r²SCAN molecular dynamics gives the recoil ejection of SiCl from the surface of (2×1)-reconstructed Si(100) surface with each dimer bearing one H and one OH, the latter always on the same side of the row, and then 3.4 × 10¹⁴ cm⁻² of Cl put in place of OH (one run with SiCl recoiling as a unit at an initial 10.19 eV along the outward normal, bound to the surface by 3 Si–Si bonds, its Si starting 1.95 Å below the uppermost atom, 1.18 nm² supercell at 0 K) a SiCl height at 109.17 fs relative to its initial position of 3.50 Å and a SiCl height at 139.97 fs relative to its initial position of 4.02 Å.
r²SCAN molecular dynamics gives the recoil ejection of SiCl from the surface of Si0.5Ge0.5(100)-(2×1), with one Cl on each dimer atom (kick along the outward normal to the group SiCl as a whole, which has 3 Si-Ge bonds to the surface and whose Si lies 2.03 Å below the highest atom, 1.22 nm² cell at 0 K, one trajectory after a recoil of 7.69 eV) a SiCl height at 12.38 fs relative to its initial position of 0.58 Å, a SiCl height at 24.25 fs relative to its initial position of 1.07 Å, a SiCl height at 37.85 fs relative to its initial position of 1.53 Å, a SiCl height at 54.86 fs relative to its initial position of 2.00 Å, a SiCl height at 74.87 fs relative to its initial position of 2.50 Å and a SiCl height at 98.87 fs relative to its initial position of 3.04 Å.